Calculated properties

La1 Nb1 O8 Zr2 (I4̄)
functional: SevenNet-0+D3(BJ) (machine-learned potential)
remark: doubtful: the cell is unstable against strain in DFT
elastic constant C11: 242.6 GPa
elastic constant C12: 88.72 GPa
elastic constant C13: 95.25 GPa
elastic constant C33: 229.8 GPa
elastic constant C44: 11.95 GPa

Si2 Ti1 W2 Zr1 (P4mm)
functional: HSE06 hybrid DFT
remark: doubtful: the cell is unstable against strain in DFT
elastic constant C11: 181.5 GPa
elastic constant C12: 273.1 GPa
elastic constant C13: 115.7 GPa
elastic constant C33: 384.8 GPa
elastic constant C44: 62.05 GPa

Al2 Ba1 O6 Zr1 (P3̄m1)
functional: MACE-MPA-0 (machine-learned potential)
elastic constant C11: 62.14 GPa
elastic constant C12: 193.5 GPa
elastic constant C13: 122.6 GPa
elastic constant C33: 307.9 GPa
elastic constant C44: 76.84 GPa

Pb3TeSe8 (R-3m)
functional: rVV10
remark: doubtful: the cell is unstable against strain in DFT
elastic constant C11: 58.68 GPa
elastic constant C12: 33.18 GPa
elastic constant C13: 32.20 GPa
elastic constant C33: 80.24 GPa
elastic constant C44: -17.63 GPa

Bi2 K1 Mg4 Sb1 (P4/mmm)
functional: SevenNet-l3i5 (machine-learned potential)
elastic constant C11: 29.24 GPa
elastic constant C12: 12.34 GPa
elastic constant C13: 15.86 GPa
elastic constant C33: 33.70 GPa
elastic constant C44: -1.07 GPa